Relaxed structures from a DFT study of these cases:
- a Ga dangling bond (backed by three N) with added Br near the interface of SiO2 on the polar faces of GaN
- a Ga dangling bond (backed by three N) near the interface of SiO2 on the polar faces of GaN

They can include metastable forms and reference structures, such as a clean host or a free molecule. Learned potentials proposed many of the starting structures, and made any amorphous part.

A periodic cell (BrGa79H5N75O73Si33, charge +1, net moment 1 μB), relaxed in r2SCAN:
266
Lattice="11.4786 0 0 -0.4415 11.4701 0 0.483 -0.349 25.1699" pbc="T T T"
N 2.311 8.895 0.438
N 8.473 7.254 0.515
N 4.611 11.162 0.596
N 9.395 4.234 0.704
N 6.263 4.935 0.744
N 3.235 5.785 0.725
N 0.128 6.528 0.725
N 5.425 8.063 0.689
N 10.727 9.615 0.828
N 7.74 10.401 0.834
N 1.906 0.512 0.851
N 10.332 1.238 0.906
N 7.213 1.977 0.888
N 1.027 3.524 0.853
N 4.127 2.779 0.964
Ga 4.086 9.4 1.209
Ga 3.741 0.937 1.333
Ga 8.028 5.483 1.264
Ga 1.891 7.112 1.263
Ga 10.268 7.788 1.252
Ga 7.213 8.6 1.322
Ga 1.045 10.142 1.32
Ga 6.777 0.164 1.367
Ga 8.993 2.482 1.429
Ga 2.779 4.051 1.441
Ga 11.134 4.79 1.364
Ga 5.012 6.254 1.37
Ga 0.581 1.759 1.492
Ga 5.899 3.24 1.518
Ga 9.47 10.94 1.487
N 10.271 7.836 3.248
N 4.112 9.375 3.219
N 6.776 0.181 3.334
N 3.705 0.953 3.322
N 11.166 4.785 3.328
N 8.081 5.556 3.26
N 5.006 6.315 3.318
N 1.917 7.106 3.251
N 7.211 8.595 3.278
N 1.044 10.129 3.287
N 0.606 1.743 3.417
N 8.973 2.5 3.385
N 5.895 3.252 3.434
N 2.789 4.041 3.38
N 9.438 10.905 3.415
Ga 1.938 0.444 3.944
Ga 3.236 5.838 3.948
Ga 0.141 6.586 3.899
Ga 8.528 7.321 3.933
Ga 5.437 8.109 3.913
Ga 2.372 8.87 3.925
Ga 10.761 9.601 3.94
Ga 4.569 11.14 3.942
Ga 10.31 1.233 4.008
Ga 7.215 1.959 3.999
Ga 4.112 2.741 3.987
Ga 1.019 3.538 3.995
Ga 9.395 4.301 3.961
Ga 6.339 5.058 3.975
Ga 7.655 10.375 3.958
N 1.93 0.457 5.903
N 7.208 1.98 5.942
N 4.119 2.762 5.943
N 1.025 3.536 5.937
N 9.402 4.311 5.922
N 6.336 5.068 5.931
N 3.253 5.842 5.909
N 0.156 6.594 5.883
N 8.535 7.342 5.905
N 5.458 8.112 5.895
N 2.381 8.881 5.902
N 10.772 9.625 5.902
N 7.659 10.386 5.919
N 4.579 11.154 5.915
N 10.315 1.234 5.958
Ga 3.691 0.963 6.528
Ga 0.62 1.737 6.541
Ga 8.97 2.517 6.534
Ga 2.793 4.06 6.526
Ga 11.173 4.812 6.528
Ga 1.92 7.101 6.527
Ga 10.299 7.855 6.532
Ga 1.051 10.154 6.529
Ga 9.433 10.897 6.522
Ga 6.788 0.196 6.559
Ga 5.9 3.281 6.551
Ga 8.086 5.575 6.592
Ga 5.019 6.337 6.563
Ga 7.219 8.613 6.563
Ga 4.149 9.377 6.551
N 6.806 0.209 8.522
N 3.698 0.981 8.486
N 0.642 1.743 8.511
N 8.962 2.518 8.47
N 5.904 3.297 8.508
N 2.783 4.083 8.471
N 11.175 4.813 8.487
N 5.031 6.336 8.546
N 1.931 7.11 8.506
N 10.296 7.875 8.499
N 7.228 8.624 8.539
N 4.17 9.383 8.539
N 1.07 10.179 8.504
N 9.45 10.904 8.473
N 8.079 5.578 8.566
Ga 10.302 1.247 9.02
Ga 4.111 2.8 9.048
Ga 7.212 2.009 9.148
Ga 1.034 3.555 9.109
Ga 9.413 4.277 9.137
Ga 3.27 5.825 9.145
Ga 0.138 6.598 9.073
Ga 2.381 8.903 9.089
Ga 10.784 9.656 9.124
Ga 4.592 11.205 9.108
Ga 1.967 0.475 9.162
Ga 6.32 5.05 9.246
Ga 8.543 7.357 9.2
Ga 5.495 8.094 9.205
Ga 7.704 10.409 9.167
N 10.307 1.276 10.927
N 4.058 2.852 10.933
N 0.158 6.625 11.038
N 7.181 2.011 11.113
N 1.002 3.543 11.086
N 9.415 4.248 11.065
N 3.255 5.847 11.13
N 2.409 8.912 11.094
N 10.853 9.666 11.077
N 7.769 10.43 11.12
N 4.573 11.227 11.081
N 8.553 7.354 11.182
N 5.5 8.108 11.236
N 2.003 0.506 11.255
N 6.282 5.035 11.277
Ga 1.925 7.116 11.441
Ga 0.56 1.733 11.482
Ga 4.191 9.435 11.499
Ga 6.835 0.216 11.738
Ga 3.818 1.134 11.734
Ga 8.975 2.471 11.733
Ga 5.783 3.189 11.732
Ga 11.159 4.826 11.677
Ga 10.333 7.899 11.687
Ga 9.558 10.985 11.672
Ga 2.768 4.047 11.784
Ga 8.111 5.519 11.769
Ga 7.288 8.68 11.89
Ga 1.091 10.175 11.854
Ga 4.977 6.33 11.987
O 4.88 2.023 13.182
O 10.813 0.042 13.271
H 2.745 3.96 13.299
O 11.13 5.249 13.433
O 6.103 11.209 13.433
O 8.957 1.89 13.457
O 8.429 5.26 13.515
O 1.432 9.77 13.6
O 7.317 8.881 13.698
O 4.771 6.273 13.8
Br 10.621 8.423 14.029
Si 9.768 0.773 14.31
Si 9.803 5.211 14.334
Si 6.969 10.288 14.436
O 3.003 7.921 14.729
Si 4.907 2.355 14.803
O 6.061 3.515 14.889
Si 2.325 9.39 14.898
O 3.5 10.504 14.921
O 8.334 11.078 14.864
Si 3.849 6.564 15.099
O 3.434 2.843 15.264
O 9.848 3.939 15.294
O 2.721 5.388 15.287
O 9.779 6.508 15.372
O 10.595 1.449 15.531
O 5.323 1.101 15.72
O 5.993 10.133 15.734
O 0.876 3.395 15.778
Si 2.408 3.923 15.922
O 7.403 5.679 16.003
Si 4.638 10.987 15.983
Si 10.825 2.952 16.103
Si 6.764 4.174 16.204
O 1.471 9.43 16.25
O 4.688 6.72 16.519
Si 8.57 6.737 16.452
O 8.273 8.335 16.579
O 7.798 3.118 16.842
O 10.477 9.804 16.876
O 5.554 4.378 17.263
O 2.652 4.012 17.489
Si 0.479 9.521 17.509
Si 8.993 9.507 17.476
O 4.075 10.725 17.469
O 10.293 3.038 17.649
O 8.044 10.802 17.69
Si 5.216 5.861 17.836
O 9.104 6.29 17.905
Si 8.734 3.016 18.172
O 0.51 8.114 18.324
O 0.936 10.742 18.486
O 6.575 6.327 18.652
O 8.442 1.641 18.944
Si 2.711 4.774 18.895
O 4.026 5.734 18.915
Si 7.917 0.122 19.013
O 9.323 9.022 18.99
Si 4.324 11.194 19.006
O 6.328 0.07 19.108
O 1.41 5.708 19.113
Si 8.09 5.839 19.097
O 8.294 4.227 19.175
O 3.951 1.101 19.272
Si 0.96 7.187 19.584
O 2.809 3.571 19.944
Si 1.135 -0.238 20.029
O 3.892 9.969 19.992
O 1.628 1.275 20.329
Si 3.084 2.025 20.295
O 2.244 7.882 20.277
Si 9.389 9.971 20.318
O 8.047 10.859 20.346
O 10.601 11.041 20.335
O 8.552 6.531 20.477
O 11.201 6.98 20.626
Si 2.776 9.261 20.939
O 1.515 10.272 21.031
Si 9.756 7.262 21.289
O 9.533 8.858 21.459
O 3.946 2.177 21.651
O 5.353 0.051 22.318
O 3.219 8.903 22.462
Si 4.845 1.494 22.789
O 9.659 6.716 22.834
O 5.743 8.988 23.398
O 6.066 2.262 23.541
O 4.92 4.483 23.519
O 11.088 4.602 23.546
O 1.088 7.694 23.538
O 9.787 2.252 23.628
O 8.374 4.431 23.636
O 2.336 5.09 23.566
O 1.143 1.232 23.733
O 6.988 6.592 23.663
O 7.809 -0.218 23.793
O 4.298 6.936 23.805
Si 2.278 8.729 23.788
O 8.353 8.665 23.812
Ga 5.623 10.729 23.761
O 9.938 10.684 23.813
Ga 0.764 5.932 23.929
Si 8.542 7.079 23.944
O 1.669 10.244 23.868
O 3.726 1.069 23.956
Si 9.805 3.795 24.046
Ga 6.614 4.027 23.955
Ga 10.878 0.926 24.097
Si 3.788 5.415 24.095
Si 5.751 7.592 24.086
Si 8.471 10.201 24.228
Si 2.334 0.32 24.259
H 7.672 1.599 25.031
H 1.52 3.129 24.998
H 11.156 9.383 24.98
H 4.68 2.462 25.117

A periodic cell (BrGa79H5N75O73Si33, charge +3, net moment 1 μB), relaxed in r2SCAN:
266
Lattice="11.4786 0 0 -0.4415 11.4701 0 0.483 -0.349 25.1699" pbc="T T T"
N 2.329 8.889 0.418
N 8.5 7.274 0.543
N 4.62 11.172 0.59
N 9.42 4.247 0.713
N 3.271 5.781 0.733
N 0.157 6.519 0.719
N 5.435 8.079 0.683
N 1.905 0.5 0.848
N 6.313 5.011 0.791
N 10.734 9.614 0.84
N 7.744 10.417 0.846
N 10.336 1.235 0.903
N 7.226 2.002 0.868
N 4.145 2.78 0.908
N 1.046 3.515 0.857
Ga 4.09 9.414 1.215
Ga 3.741 0.944 1.324
Ga 8.092 5.509 1.332
Ga 1.912 7.111 1.264
Ga 10.306 7.787 1.268
Ga 7.226 8.62 1.344
Ga 1.054 10.13 1.329
Ga 6.785 0.189 1.372
Ga 9.009 2.489 1.435
Ga 2.797 4.04 1.445
Ga 11.166 4.787 1.382
Ga 5.02 6.296 1.422
Ga 0.584 1.753 1.497
Ga 5.913 3.268 1.476
Ga 9.48 10.942 1.5
N 1.935 7.106 3.25
N 4.124 9.383 3.216
N 6.783 0.194 3.333
N 3.714 0.961 3.309
N 11.186 4.784 3.339
N 8.104 5.563 3.292
N 5.019 6.328 3.343
N 10.291 7.836 3.258
N 7.222 8.601 3.29
N 1.058 10.128 3.29
N 0.615 1.74 3.418
N 8.986 2.503 3.386
N 5.906 3.266 3.4
N 2.807 4.04 3.374
N 9.449 10.909 3.424
Ga 1.95 0.445 3.947
Ga 0.16 6.586 3.909
Ga 5.447 8.124 3.934
Ga 2.386 8.873 3.928
Ga 10.775 9.606 3.947
Ga 4.577 11.15 3.942
Ga 10.32 1.236 4.019
Ga 7.223 1.974 3.996
Ga 4.133 2.744 3.985
Ga 1.04 3.531 3.998
Ga 9.416 4.296 3.976
Ga 6.352 5.059 3.985
Ga 3.246 5.836 3.957
Ga 8.545 7.333 3.951
Ga 7.664 10.388 3.965
N 1.939 0.456 5.909
N 7.216 1.986 5.94
N 4.131 2.763 5.941
N 1.042 3.527 5.939
N 9.408 4.304 5.928
N 6.344 5.068 5.937
N 3.264 5.838 5.91
N 0.168 6.59 5.894
N 8.541 7.343 5.917
N 5.462 8.117 5.906
N 2.392 8.885 5.901
N 10.782 9.629 5.91
N 7.667 10.393 5.923
N 4.584 11.157 5.915
N 10.325 1.237 5.97
Ga 3.699 0.967 6.531
Ga 8.977 2.513 6.547
Ga 2.805 4.059 6.532
Ga 11.183 4.796 6.515
Ga 1.941 7.104 6.519
Ga 10.306 7.86 6.526
Ga 1.063 10.154 6.532
Ga 9.441 10.901 6.527
Ga 6.794 0.202 6.557
Ga 0.63 1.734 6.554
Ga 5.908 3.281 6.558
Ga 8.094 5.569 6.592
Ga 5.027 6.338 6.569
Ga 7.223 8.62 6.563
Ga 4.154 9.382 6.561
N 6.808 0.209 8.519
N 3.698 0.982 8.493
N 0.65 1.737 8.54
N 8.969 2.511 8.491
N 5.905 3.293 8.515
N 2.788 4.085 8.481
N 11.174 4.782 8.468
N 1.952 7.114 8.491
N 10.298 7.877 8.5
N 7.226 8.626 8.536
N 1.076 10.175 8.521
N 9.456 10.905 8.483
N 8.084 5.564 8.574
N 5.035 6.336 8.552
N 4.169 9.384 8.551
Ga 10.307 1.241 9.047
Ga 0.159 6.572 8.982
Ga 4.113 2.799 9.057
Ga 1.043 3.554 9.114
Ga 9.419 4.268 9.145
Ga 2.385 8.897 9.106
Ga 10.788 9.665 9.11
Ga 4.596 11.208 9.107
Ga 1.977 0.467 9.167
Ga 7.213 2.005 9.152
Ga 6.316 5.046 9.246
Ga 3.273 5.829 9.157
Ga 8.529 7.35 9.163
Ga 5.496 8.094 9.208
Ga 7.703 10.41 9.165
N 4.051 2.848 10.944
N 0.164 6.576 10.906
N 10.324 1.255 10.963
N 7.184 2.01 11.116
N 1 3.553 11.12
N 9.423 4.243 11.104
N 3.251 5.856 11.143
N 2.406 8.913 11.13
N 10.849 9.646 11.108
N 7.767 10.425 11.111
N 4.571 11.234 11.073
N 8.546 7.347 11.17
N 5.508 8.11 11.241
N 2.004 0.483 11.335
N 6.275 5.034 11.28
Ga 10.34 7.859 11.447
Ga 0.574 1.736 11.489
Ga 1.903 7.108 11.483
Ga 4.206 9.443 11.501
Ga 11.159 4.854 11.628
Ga 6.835 0.213 11.736
Ga 5.785 3.186 11.735
Ga 9.535 10.966 11.707
Ga 3.832 1.133 11.754
Ga 8.976 2.448 11.751
Ga 2.784 4.055 11.798
Ga 8.093 5.517 11.761
Ga 7.29 8.687 11.898
Ga 1.081 10.146 11.874
Ga 4.975 6.339 11.995
O 4.907 2.039 13.187
O 10.738 -0.096 13.34
H 2.741 3.977 13.315
O 11.092 5.628 13.424
O 6.053 11.114 13.394
O 8.92 1.824 13.451
O 8.417 5.34 13.513
Br 0.446 7.532 13.709
O 7.417 8.88 13.7
O 1.313 9.418 13.698
O 4.784 6.33 13.81
Si 9.723 0.725 14.338
Si 9.733 5.369 14.396
Si 6.94 10.25 14.438
Si 4.938 2.376 14.806
O 6.076 3.544 14.903
O 3.365 10.605 14.896
O 8.233 11.108 14.943
O 3.144 7.987 14.956
Si 2.342 9.371 15.047
O 9.978 3.974 15.109
Si 3.929 6.563 15.163
O 3.476 2.869 15.288
O 2.751 5.421 15.282
O 9.746 6.628 15.409
O 10.595 1.462 15.493
O 5.354 1.097 15.69
O 0.924 3.398 15.704
O 5.88 10.058 15.668
Si 2.437 3.948 15.916
Si 4.595 11.001 15.941
Si 10.865 2.972 16.02
O 7.433 5.664 16.039
Si 6.792 4.163 16.23
O 1.41 9.458 16.318
Si 8.548 6.78 16.498
O 4.774 6.644 16.566
O 8.138 8.346 16.631
O 7.871 3.107 16.783
O 10.371 9.776 16.832
O 5.615 4.317 17.336
O 4.044 10.736 17.432
O 2.621 4.069 17.488
Si 0.344 9.508 17.525
Si 8.893 9.523 17.477
O 10.338 3.104 17.56
O 7.926 10.803 17.683
Si 5.261 5.802 17.904
O 9.113 6.346 17.946
Si 8.794 3.017 18.125
O 0.413 8.089 18.303
O 0.767 10.718 18.515
O 6.599 6.286 18.725
O 8.512 1.639 18.895
Si 2.69 4.815 18.904
Si 4.711 -0.203 18.955
Si 7.853 0.172 18.992
O 4.043 5.715 18.954
O 9.272 9.073 18.994
O 6.255 0.238 19.07
O 8.353 4.212 19.14
O 1.415 5.77 19.148
Si 8.129 5.82 19.127
O 3.809 1.133 19.168
Si 0.929 7.243 19.589
O 2.745 3.599 19.943
Si 1.008 -0.211 20.038
O 3.877 10.073 19.997
O 1.432 1.341 20.188
Si 2.906 2.024 20.183
O 2.195 8.011 20.24
Si 9.276 9.988 20.341
O 7.935 10.882 20.334
O 10.506 11.031 20.443
O 8.579 6.462 20.537
O 11.198 7.059 20.664
Si 2.743 9.366 20.927
O 1.515 10.419 21.046
Si 9.744 7.282 21.314
O 9.388 8.854 21.469
O 3.683 2.014 21.6
O 5.478 0.084 22.276
O 3.197 8.989 22.458
Si 4.659 1.394 22.667
O 9.718 6.771 22.882
O 5.876 2.311 23.301
O 5.699 8.98 23.376
O 11.158 4.553 23.537
O 1.155 7.615 23.493
O 5.005 4.361 23.605
O 8.48 4.493 23.594
O 2.398 4.992 23.581
O 1.127 1.22 23.73
O 9.765 2.248 23.66
O 7.018 6.556 23.694
O 4.382 6.832 23.741
O 7.792 -0.211 23.805
Si 2.259 8.725 23.775
O 8.269 8.662 23.846
Ga 5.613 10.72 23.787
O 9.92 10.666 23.81
O 3.707 0.896 23.906
Ga 0.828 5.877 23.927
O 1.54 10.187 23.895
Ga 6.752 4.534 24.023
Si 8.603 7.104 23.987
Ga 10.861 0.912 24.095
Si 9.863 3.791 24.061
Si 3.832 5.348 24.121
Si 5.757 7.603 24.094
Si 8.455 10.206 24.244
Si 2.269 0.258 24.264
H 7.734 1.62 25.013
H 1.532 3.123 25.002
H 11.166 9.387 24.993
H 4.686 2.475 25.061

A periodic cell (BrGa79H5N75O73Si33, charge +4), relaxed in r2SCAN:
266
Lattice="11.4786 0 0 -0.4415 11.4701 0 0.483 -0.349 25.1699" pbc="T T T"
N 2.313 8.892 0.423
N 8.467 7.255 0.523
N 4.609 11.162 0.597
N 9.392 4.234 0.698
N 6.263 4.941 0.735
N 3.239 5.783 0.713
N 0.125 6.528 0.706
N 5.421 8.064 0.676
N 1.904 0.51 0.843
N 1.023 3.522 0.846
N 10.722 9.611 0.825
N 7.736 10.403 0.842
N 10.329 1.234 0.895
N 7.209 1.979 0.879
N 4.12 2.773 0.943
Ga 1.885 7.112 1.245
Ga 10.264 7.785 1.243
Ga 4.081 9.396 1.2
Ga 3.733 0.934 1.332
Ga 8.031 5.487 1.264
Ga 7.208 8.601 1.317
Ga 1.041 10.139 1.306
Ga 6.775 0.167 1.368
Ga 8.993 2.482 1.416
Ga 2.774 4.049 1.429
Ga 11.133 4.792 1.351
Ga 5.01 6.263 1.364
Ga 0.576 1.757 1.48
Ga 5.893 3.242 1.5
Ga 9.468 10.941 1.482
N 1.917 7.1 3.24
N 10.27 7.83 3.245
N 4.11 9.371 3.212
N 6.771 0.178 3.334
N 3.702 0.948 3.32
N 11.167 4.78 3.321
N 8.078 5.55 3.257
N 5.007 6.311 3.31
N 7.207 8.59 3.277
N 1.043 10.124 3.277
N 0.604 1.736 3.409
N 8.972 2.492 3.376
N 5.892 3.248 3.42
N 2.79 4.034 3.368
N 9.437 10.902 3.413
Ga 1.937 0.434 3.947
Ga 3.237 5.829 3.943
Ga 0.145 6.578 3.897
Ga 8.528 7.314 3.932
Ga 5.435 8.103 3.917
Ga 2.372 8.864 3.92
Ga 10.764 9.594 3.937
Ga 4.568 11.131 3.947
Ga 10.312 1.226 4.011
Ga 7.215 1.953 3.999
Ga 4.113 2.732 3.99
Ga 1.023 3.526 3.99
Ga 9.396 4.289 3.957
Ga 6.337 5.048 3.976
Ga 7.656 10.368 3.959
N 1.925 0.449 5.906
N 7.205 1.976 5.939
N 4.115 2.756 5.943
N 1.028 3.522 5.93
N 9.394 4.3 5.912
N 6.33 5.061 5.928
N 3.252 5.832 5.9
N 0.154 6.585 5.881
N 8.528 7.333 5.902
N 5.449 8.107 5.894
N 2.377 8.88 5.892
N 10.77 9.623 5.9
N 7.656 10.382 5.916
N 4.572 11.148 5.916
N 10.314 1.231 5.96
Ga 3.683 0.96 6.539
Ga 8.965 2.511 6.546
Ga 2.788 4.058 6.537
Ga 11.167 4.794 6.513
Ga 1.926 7.101 6.517
Ga 10.29 7.855 6.523
Ga 1.048 10.149 6.539
Ga 9.427 10.896 6.529
Ga 6.78 0.193 6.563
Ga 0.618 1.732 6.558
Ga 5.892 3.277 6.56
Ga 8.079 5.565 6.592
Ga 5.011 6.333 6.572
Ga 7.206 8.611 6.562
Ga 4.139 9.373 6.563
N 6.798 0.202 8.519
N 3.687 0.975 8.495
N 0.642 1.731 8.533
N 8.959 2.508 8.483
N 5.894 3.288 8.511
N 2.775 4.081 8.481
N 11.166 4.778 8.462
N 5.024 6.33 8.55
N 1.942 7.11 8.483
N 10.288 7.873 8.492
N 7.216 8.619 8.531
N 4.159 9.377 8.547
N 1.067 10.17 8.521
N 9.447 10.899 8.479
N 8.073 5.559 8.566
Ga 10.301 1.237 9.047
Ga 0.152 6.568 8.986
Ga 4.103 2.793 9.064
Ga 1.032 3.545 9.125
Ga 9.412 4.264 9.147
Ga 2.377 8.89 9.117
Ga 10.78 9.658 9.119
Ga 4.586 11.2 9.117
Ga 1.967 0.462 9.185
Ga 7.205 1.999 9.157
Ga 3.262 5.825 9.166
Ga 8.523 7.345 9.168
Ga 5.487 8.088 9.216
Ga 7.696 10.402 9.17
Ga 6.307 5.039 9.253
N 4.044 2.847 10.947
N 0.159 6.575 10.905
N 10.313 1.255 10.955
N 7.178 2.007 11.113
N 0.989 3.543 11.125
N 9.418 4.242 11.098
N 3.241 5.853 11.145
N 2.4 8.911 11.134
N 10.842 9.643 11.112
N 7.763 10.421 11.112
N 4.565 11.231 11.078
N 8.541 7.345 11.168
N 5.501 8.107 11.242
N 1.996 0.481 11.336
N 6.27 5.03 11.279
Ga 0.557 1.726 11.519
Ga 1.894 7.107 11.505
Ga 10.335 7.855 11.463
Ga 4.2 9.441 11.518
Ga 11.154 4.853 11.636
Ga 6.83 0.212 11.743
Ga 5.779 3.184 11.748
Ga 9.53 10.969 11.71
Ga 3.828 1.133 11.765
Ga 8.969 2.451 11.752
Ga 2.774 4.052 11.806
Ga 8.088 5.515 11.767
Ga 7.283 8.683 11.906
Ga 1.075 10.145 11.891
Ga 4.968 6.334 12.002
O 4.921 2.042 13.186
O 10.769 -0.053 13.319
H 2.731 3.975 13.322
O 8.921 1.828 13.449
O 11.096 5.635 13.418
O 6.059 11.095 13.394
O 8.427 5.327 13.511
Br 0.457 7.54 13.713
O 7.42 8.871 13.704
O 1.319 9.426 13.711
O 4.788 6.321 13.811
Si 9.74 0.739 14.337
Si 9.742 5.372 14.399
Si 6.955 10.246 14.448
Si 4.957 2.387 14.811
O 6.097 3.554 14.895
O 3.151 7.986 14.937
O 3.391 10.607 14.902
O 8.263 11.1 14.919
O 9.998 3.98 15.109
Si 2.364 9.377 15.06
Si 3.936 6.564 15.168
O 3.493 2.875 15.282
O 2.76 5.421 15.293
O 9.757 6.643 15.394
O 10.605 1.472 15.493
O 5.379 1.105 15.684
O 0.941 3.397 15.71
O 5.904 10.071 15.684
Si 2.454 3.945 15.929
Si 10.881 2.98 16.029
O 7.448 5.686 16.026
Si 4.615 11.014 15.955
Si 6.811 4.183 16.224
O 1.451 9.465 16.342
Si 8.565 6.801 16.492
O 4.783 6.661 16.566
O 8.181 8.373 16.63
O 7.89 3.13 16.782
O 10.421 9.8 16.847
O 5.628 4.335 17.322
O 4.061 10.767 17.446
O 2.648 4.05 17.5
Si 8.941 9.542 17.487
O 10.353 3.114 17.565
Si 0.389 9.543 17.556
O 7.979 10.825 17.687
Si 5.274 5.815 17.902
O 9.131 6.356 17.934
Si 8.807 3.036 18.13
O 0.454 8.131 18.349
O 0.814 10.771 18.528
O 6.615 6.303 18.713
O 8.523 1.661 18.903
Si 2.708 4.81 18.911
Si 4.749 -0.201 18.977
Si 7.896 0.18 19.002
O 4.057 5.717 18.951
O 9.32 9.092 19.003
O 6.299 0.21 19.084
O 8.368 4.232 19.143
O 1.426 5.764 19.129
Si 8.144 5.84 19.119
O 3.877 1.145 19.227
Si 0.961 7.234 19.604
O 2.764 3.605 19.962
O 3.903 10.06 19.999
Si 1.067 -0.2 20.071
O 1.553 1.323 20.327
Si 3.01 2.05 20.261
O 2.254 7.958 20.256
O 7.99 10.9 20.345
Si 9.333 10.009 20.351
O 8.598 6.499 20.518
O 10.554 11.066 20.455
O 11.233 7.043 20.685
Si 2.778 9.334 20.921
O 1.522 10.345 21.048
Si 9.769 7.29 21.311
O 9.454 8.871 21.476
O 3.877 2.146 21.63
O 5.468 0.119 22.301
O 3.225 8.971 22.458
Si 4.798 1.508 22.751
O 9.698 6.752 22.873
O 5.712 8.993 23.39
O 5.989 2.335 23.508
O 4.936 4.497 23.49
O 11.106 4.569 23.538
O 1.118 7.67 23.506
O 9.755 2.238 23.646
O 8.399 4.453 23.615
O 2.333 5.057 23.567
O 1.141 1.242 23.737
O 6.988 6.574 23.662
O 7.798 -0.206 23.814
O 4.307 6.918 23.771
Si 2.271 8.737 23.763
O 8.295 8.663 23.836
Ga 5.616 10.728 23.78
O 9.93 10.671 23.82
O 3.737 0.985 23.92
Ga 6.647 4.124 23.942
Ga 0.758 5.921 23.893
Si 8.546 7.081 23.947
O 1.607 10.225 23.884
Si 9.813 3.785 24.035
Ga 10.872 0.918 24.07
Si 3.776 5.411 24.086
Si 5.753 7.591 24.069
Si 2.313 0.301 24.247
Si 8.46 10.2 24.232
H 7.693 1.592 25.022
H 1.512 3.129 24.99
H 11.15 9.383 24.977
H 4.677 2.453 25.097
